Computed values

BaAlSiH (#156), carriers: holes, per-atom: 0.05 by r2SCAN -> r2SCAN superconducting transition temperature at a doping of 0.05 holes per atom 4.1 K, r2SCAN-based critical temperature for superconductivity in anisotropic theory under p-type doping of 0.05 holes per atom 3.9 K, λ (r2SCAN, 0.05 holes/atom) 0.56, logarithmic average phonon frequency ω_log at 0.05 holes per atom in r2SCAN 24.6 meV